{"compound": "amorphous SiO2 surface bearing 4.1 OH groups per nm²", "system": "reaction [C5H8O2]H* + RuO4 → [C5H8O2]ORuO2(OH)* at a full inhibitor layer of pivalic acid (bound by tBuCOOH + OH* → C5H9O2* + H2O; 2.8 per nm²), 1.45 nm² cell, gas at 10 Pa", "method": "transition-state theory on optB88-vdW//r²SCAN+rVV10", "remark": "not checked against measurements; one patch of a glass that a learned potential made; the slab has a lower form; with estimated vibrations", "log10(net TOF / s⁻¹) at 150 °C, without competing reactions": -9.0, "log10(net TOF / s⁻¹) at 250 °C, without competing reactions": -7.2, "log10(net TOF / s⁻¹) at 350 °C, without competing reactions": -5.9}